Simulation summary

BiCu2BS4 in P3121 was studied in HSE06, where its calculated minimum direct energy gap equals 1.62 eV.